DFT results

dimerized Si(100)-(2×1) slab bearing one OH per dimer along one side of the row and one H per dimer along the other, reaction aniline → NHPh* + H* (by N-H scission, opening one of the surface's Si-Si bonds), 1.18 nm² cell
functional: optB88-vdW//r2SCAN+rVV10
remark: r2SCAN+rVV10 missed its lab check on barriers; the saddle covers only part of the step
transition-state energy relative to the adsorbed state: 1.27 eV
E_TS − E(separated reactants): 0.40 eV